DFT results

transition-state theory on r2SCAN+rVV10 run on SiOCH, modeled as methylated amorphous SiO2 with 2.8 Si-CH3 and 1.4 OH per nm², bis(acetylacetonato)dicarbonylruthenium adsorbed on a full inhibitor layer of (dimethylamino)trimethylsilane (bound by SiMe3(NMe2) + H* → SiC3H9* + C2H7N; 0.7 per nm²), in-plane cell area 1.45 nm² (remark: not checked against measurements; one patch of a glass that a learned potential made; the slab may have a lower form; with estimated vibrations) finished: Arrhenius activation energy of molecular desorption (250 °C) = 0.84 eV, log10 of the prefactor of molecular desorption in s⁻¹ (250 °C) = 18.7, log10 of the rate constant of molecular desorption in s⁻¹ (150 °C) = 8.6, log10 of the rate constant of molecular desorption in s⁻¹ (250 °C) = 10.6, log10 of the rate constant of molecular desorption in s⁻¹ (350 °C) = 11.9